Simulation summary

PdPtAgAl intermetallic (No. 139), on the lattice of PdPtAgGa by SevenNet-0 (machine-learned potential) (remark: without LO-TO splitting) → highest zone-center phonon 351 cm⁻¹
Al₃As₂Sb (No. 156) by PET-OMat-S (machine-learned potential) (remark: without LO-TO splitting) → highest zone-center phonon 356 cm⁻¹
ordered CdGeP₀.₅As₁.₅ (No. 5) by DFT (PBEsol) (remark: without LO-TO splitting) → highest zone-center phonon 350 cm⁻¹
Ba₂BeN₂ (barium beryllium nitride) (No. 139), +0.75% uniaxial strain along [100] by PBEsol+D3(BJ) (remark: without LO-TO splitting) → highest zone-center phonon 1209 cm⁻¹
Mn₆ZnGaSn₄ intermetallic (No. 191) by r2SCAN meta-GGA (remark: doubtful; without LO-TO splitting) → highest zone-center phonon 303 cm⁻¹
BaAgBiSe₃ (barium silver bismuth selenide) (No. 11) by r2SCAN meta-GGA (remark: without LO-TO splitting) → highest zone-center phonon 160 cm⁻¹
HfSnO₄ (hafnium tin oxide) (No. 113) by r2SCAN meta-GGA (remark: without LO-TO splitting) → highest zone-center phonon 782 cm⁻¹
AuAsTe (No. 8) by rVV10 (remark: without LO-TO splitting) → highest zone-center phonon 196 cm⁻¹
SrMgPdGe₂ (strontium magnesium palladium germanide) (No. 119) by PET-MAD-S 1.6 (machine-learned potential) (remark: without LO-TO splitting) → highest zone-center phonon 274 cm⁻¹
K₂Ba₂BiSb (potassium barium bismuth antimonide) (No. 115), -2.25% biaxial strain in the (100) plane by r2SCAN+D3(BJ)-ATM (remark: without LO-TO splitting) → highest zone-center phonon 134 cm⁻¹
Nb₂MoAu intermetallic (No. 123) by HSE06 hybrid DFT (remark: without LO-TO splitting) → highest zone-center phonon 253 cm⁻¹
YMn₂Ga₂C (yttrium manganese gallium carbide) (No. 123), -3% uniaxial strain along [100] by DFT (PBEsol) (remark: without LO-TO splitting) → highest zone-center phonon 706 cm⁻¹
YZn₂Al₂ intermetallic (No. 139) by r2SCAN meta-GGA (remark: without LO-TO splitting) → highest zone-center phonon 300 cm⁻¹
Pt₃Pd intermetallic (No. 139) by r2SCAN meta-GGA (remark: without LO-TO splitting) → highest zone-center phonon 201 cm⁻¹
cubic Mn₃Ga (No. 225) by HSE06 hybrid DFT (remark: doubtful; without LO-TO splitting) → highest zone-center phonon 209 cm⁻¹
Hf₂Ge (hafnium germanide) (No. 140), -3% biaxial strain in the (001) plane, other dimensions held by PET-OMat-S (machine-learned potential) (remark: without LO-TO splitting) → highest zone-center phonon 265 cm⁻¹
Rb3NaAuICl2 (Pm) by r2SCAN meta-GGA (remark: without LO-TO splitting) → highest zone-center phonon 151 cm⁻¹
Sc₃S₂ (scandium sulfide) (No. 166) by SevenNet-l3i5 (machine-learned potential) (remark: without LO-TO splitting) → highest zone-center phonon 305 cm⁻¹
ordered EuSe₀.₂₅Te₀.₇₅ (No. 166) by r2SCAN meta-GGA (remark: without LO-TO splitting) → highest zone-center phonon 138 cm⁻¹
ordered Sn₀.₅Ge₀.₅S₀.₅Se₀.₅ (No. 59) by optB88-vdW (remark: without LO-TO splitting) → highest zone-center phonon 208 cm⁻¹
ordered GeS₀.₄Se₀.₆ (No. 139) by AM05 (remark: without LO-TO splitting) → highest zone-center phonon 213 cm⁻¹
PbGe (P3m1) by r2SCAN meta-GGA (remark: without LO-TO splitting) → highest zone-center phonon 231 cm⁻¹
F (No. 166), at 4 GPa by vdW-DF-cx (remark: without LO-TO splitting) → highest zone-center phonon 944 cm⁻¹
MgZrNi₂ intermetallic (No. 225), +2.25% shear strain between [001] and [110] by PET-MAD-S 1.6 (machine-learned potential) (remark: without LO-TO splitting) → highest zone-center phonon 301 cm⁻¹